DFT results

According to r2SCAN meta-GGA, an interstitial O atom (O$_{\mathrm{i}}$) in platinum dialuminide (PtAl$_2$) [#225] (most stable site, O next to 3 Al, host Pt displaced off the lattice sites) has a vibrational energy ħω of O in the fixed host (lowest of three modes) of 34 meV, a vibrational energy ħω of O in the fixed host (middle of three modes) of 52 meV and a vibrational energy ħω of O in the fixed host (highest of three modes) of 54 meV.